We ran LAK on Ag<sub>3</sub>ScAs<sub>2</sub>O<sub>8</sub> (C2/m, no. 12) and found that its calculated smallest valence-to-conduction band gap at the same k-point is 1.823 eV.

When BaAuNaTeSe (P2, no. 3) (uniaxial strain ∥ [010]: -0.8%) is calculated with r2SCAN, the calculated smallest valence-to-conduction band gap at the same k-point is 2.535 eV.

We ran HSE06 on In<sub>4</sub>SnO<sub>8</sub> (indium tin oxide) (C2/m, no. 12) and found that its calculated smallest valence-to-conduction band gap at the same k-point is 2.779 eV.

We ran DD-r2SCANH on AlGaSeS (P3m1, no. 156) (-1% equibiaxial strain in (0001)) and found that its calculated smallest valence-to-conduction band gap at the same k-point is 3.443 eV.

When LaSbO<sub>4</sub> (C2/c, no. 15) (in the LaBiO<sub>4</sub> lattice) is calculated with HSE06, the calculated smallest valence-to-conduction band gap at the same k-point is 3.892 eV.

When ordered Ge<sub>0.8</sub>Sn<sub>0.2</sub>Te (R-3m, no. 166) is calculated with HSE06, the calculated smallest valence-to-conduction band gap at the same k-point is 0.329 eV.

We ran HSE06 on Sr<sub>4</sub>HfPbO<sub>8</sub> (strontium hafnium lead oxide) (P2/m, no. 10) (+2.25% shear, axes [001] and [010]) and found that its calculated smallest valence-to-conduction band gap at the same k-point is 3.526 eV, its E<sub>strained</sub> − E<sub>unstrained</sub> is 1.574 meV atom⁻¹ and its τ<sub>shear</sub> is 1.478 GPa.

When Sc<sub>2</sub>S<sub>2</sub>Te (P-3m1, no. 164) is calculated with r2SCANh, the calculated smallest valence-to-conduction band gap at the same k-point is 2.042 eV.